Computed values

Pb₃HgS₄ [P4/mmm] was studied in vdW-DF3-opt2, where its electronic DOS in a window of about ±0.2 eV centered on the Fermi energy equals 0.089 states/eV per atom.
Within PBEsol, Co₃PdNi₄ [C2/m] (+2% biaxial strain in the (100) plane) is found to have an electronic DOS in a window of about ±0.2 eV centered on the Fermi energy of 1.226 states/eV per atom, a DOS spin polarization near EF of -74.30 %, a largest local spin magnetic moment μ_spin of 1.744 μB, a strain energy per atom of 7.566 meV/atom and a mean biaxial stress (tension positive) of 5.150 GPa.
Within PBEsol, SrLi₄Ge₃ [P4/mmm] is found to have an electronic DOS in a window of about ±0.2 eV centered on the Fermi energy of 0.444 states/eV per atom, a G_Hill of 18.32 GPa, an E_Hill of 46.07 GPa, a single-crystal elastic constant C11 of 55.27 GPa, a single-crystal elastic constant C12 of 23.59 GPa and a single-crystal elastic constant C13 of 20.81 GPa.
Ge3C2 [I-4m2] (at 2 GPa) was studied in MS-B86bl, where its electronic DOS in a window of about ±0.2 eV centered on the Fermi energy equals 0.290 states/eV per atom.
As measured, Co (phase not stated) has an ordered moment of 1.71 μB (for Co, spin moment, 3d plus 4s, neutron diffraction). Co [Pm3̄n] was studied in r2SCAN, where its electronic DOS in a window of about ±0.2 eV centered on the Fermi energy equals 1.087 states/eV per atom, its DOS spin polarization near EF equals -76.69 % and its largest local spin magnetic moment μ_spin equals 1.929 μB.
MnCo [Pm3̄m] (+1.5% uniaxial strain along [001]) was studied in PBEsol+SOC, where its electronic DOS in a window of about ±0.2 eV centered on the Fermi energy equals 0.902 states/eV per atom, its largest local spin magnetic moment μ_spin equals 2.740 μB and its largest orbital moment magnitude on any atom equals 0.041 μB.
NaCuPS₄ [I4̄] (on the lattice of AgCuPS4) was studied in mBEEF (remark: doubtful: a control may not isolate what it is meant to, or may not be quite as described), where its electronic DOS in a window of about ±0.2 eV centered on the Fermi energy equals 0.924 states/eV per atom.
Within PBEsol, ordered GaAs₀.₈Sb₀.₂ [R3̄m] (on the lattice of In5As4Sb) (remark: doubtful) is found to have an electronic DOS in a window of about ±0.2 eV centered on the Fermi energy of 0.473 states/eV per atom.
Within LDA, ZrIrZn₅ [P4/mmm] is found to have an electronic DOS in a window of about ±0.2 eV centered on the Fermi energy of 0.396 states/eV per atom.
Within PBEsol, PtGe₃Ni₂Si₃ [Amm2] (at 12 GPa) (remark: doubtful) is found to have an electronic DOS in a window of about ±0.2 eV centered on the Fermi energy of 0.364 states/eV per atom.
Within PBEsol, Cr₃B₄ [Immm] (-1.6% uniaxial strain along [001]) is found to have an electronic DOS in a window of about ±0.2 eV centered on the Fermi energy of 0.659 states/eV per atom, a strain energy per atom of 3.721 meV/atom and a uniaxial stress (tension positive) of -9.451 GPa.
Within PBEsol, Ba₂Pd₃O₅ [Cmmm] (at 15 GPa) is found to have an electronic DOS in a window of about ±0.2 eV centered on the Fermi energy of 0.547 states/eV per atom.
Within r2SCAN, PdAuIn [Imma] (remark: doubtful) is found to have an electronic DOS in a window of about ±0.2 eV centered on the Fermi energy of 0.237 states/eV per atom.
Within WC, D022 VAl3 [I4/mmm] (+2% biaxial strain in the (110) plane, other dimensions held) is found to have an electronic DOS in a window of about ±0.2 eV centered on the Fermi energy of 0.263 states/eV per atom, an average Fermi velocity of 1.976 10⁵ m/s, a strain energy per atom of 11.88 meV/atom and a mean biaxial stress (tension positive) of 6.042 GPa.
TiTe₃Se [Ama2] (on the lattice of HfTe3Se) was studied in r2SCAN, where its electronic DOS in a window of about ±0.2 eV centered on the Fermi energy equals 0.216 states/eV per atom, its G_Hill equals 19.96 GPa, its E_Hill equals 46.04 GPa, its ν_VRH equals 0.153, its longitudinal wave velocity of the polycrystalline aggregate equals 2.966 km s⁻¹ and its polycrystalline shear wave velocity equals 1.898 km s⁻¹.
Within r2SCAN, Co5Pd4Ni [P3m1] (-1% uniaxial strain along [1-100]) is found to have an electronic DOS in a window of about ±0.2 eV centered on the Fermi energy of 0.843 states/eV per atom, a DOS spin polarization near EF of -68.16 % and a largest local spin magnetic moment μ_spin of 2.112 μB.
Within PBEsol, Ni₃Au₄ [I4/mmm] (-2.4% uniaxial strain along [100]) is found to have an electronic DOS in a window of about ±0.2 eV centered on the Fermi energy of 0.961 states/eV per atom, a DOS spin polarization near EF of -39.40 %, a largest local spin magnetic moment μ_spin of 0.504 μB, a strain energy per atom of 1.198 meV/atom and a uniaxial stress (tension positive) of -1.348 GPa.
CaCoNiSi₂ [I4̄m2] was studied in PBEsol, where its electronic DOS in a window of about ±0.2 eV centered on the Fermi energy equals 0.733 states/eV per atom, its G_Hill equals 64.23 GPa, its E_Hill equals 163.2 GPa, its single-crystal elastic constant C11 equals 197.1 GPa, its single-crystal elastic constant C12 equals 58.87 GPa and its single-crystal elastic constant C13 equals 91.73 GPa.
Within HSEsol, CoGa2 [P4/mmm] is found to have an electronic DOS in a window of about ±0.2 eV centered on the Fermi energy of 0.349 states/eV per atom and an average Fermi velocity of 8.361 10⁵ m/s.
Within LDA, CdSnS [P3m1] is found to have an electronic DOS in a window of about ±0.2 eV centered on the Fermi energy of 0.326 states/eV per atom and an average Fermi velocity of 7.272 10⁵ m/s.
Ti₄Al₃ [P6/mmm] (+2% uniaxial strain along [11-20]) was studied in HSE06, where its electronic DOS in a window of about ±0.2 eV centered on the Fermi energy equals 0.403 states/eV per atom, its strain energy per atom equals 4.983 meV/atom and its uniaxial stress (tension positive) equals 4.836 GPa.
Within PBEsol, Ru₃Pt [I4/mmm] is found to have an electronic DOS in a window of about ±0.2 eV centered on the Fermi energy of 0.995 states/eV per atom.
Within r²SCAN+D3(BJ), AuCu2S2 [I4/mmm] (on the lattice of AuAg2S2) is found to have an electronic DOS in a window of about ±0.2 eV centered on the Fermi energy of 0.278 states/eV per atom.
hexagonal close-packed Ta was studied in OFR2, where its electronic DOS in a window of about ±0.2 eV centered on the Fermi energy equals 1.248 states/eV per atom, its average Fermi velocity equals 4.964 10⁵ m/s and its ΔE (vs. Pm3̄n phase) equals 261.9 meV/atom.
Within HSE06, Ti2Al7 [Fmmm] is found to have an electronic DOS in a window of about ±0.2 eV centered on the Fermi energy of 0.380 states/eV per atom.
CuSi [Immm] was studied in r2SCAN, where its electronic DOS in a window of about ±0.2 eV centered on the Fermi energy equals 0.242 states/eV per atom and its average Fermi velocity equals 8.613 10⁵ m/s.
YGe₃ [Cmcm] (at 2 GPa) was studied in HISS, where its electronic DOS in a window of about ±0.2 eV centered on the Fermi energy equals 0.272 states/eV per atom.
V3GeN [Cmcm] was studied in PBEsol, where its electronic DOS in a window of about ±0.2 eV centered on the Fermi energy equals 0.767 states/eV per atom.
Within WC, VRu₂MoN₄ [P3m1] is found to have an electronic DOS in a window of about ±0.2 eV centered on the Fermi energy of 0.691 states/eV per atom.
Within r2SCAN, MnRhCoGe [F-43m] (+2% uniaxial strain along [111], other dimensions held) is found to have an electronic DOS in a window of about ±0.2 eV centered on the Fermi energy of 0.279 states/eV per atom, an average Fermi velocity of 6.425 10⁵ m/s, a DOS spin polarization near EF of 67.19 %, a largest local spin magnetic moment μ_spin of 3.640 μB, an orbital magnetic moment μL of the most magnetic species of 0.017 μB and a strain energy per atom of 5.103 meV/atom.
Ba4Mg3Zn [P4/mmm] (-1.2% biaxial strain in the (001) plane) was studied in r2SCAN, where its electronic DOS in a window of about ±0.2 eV centered on the Fermi energy equals 0.818 states/eV per atom, its strain energy per atom equals 0.743 meV/atom and its mean biaxial stress (tension positive) equals -0.286 GPa.
Within LDA, Co3Ag2Cu2 [C2/m] is found to have an electronic DOS in a window of about ±0.2 eV centered on the Fermi energy of 0.823 states/eV per atom, a DOS spin polarization near EF of -57.11 % and a largest local spin magnetic moment μ_spin of 1.534 μB.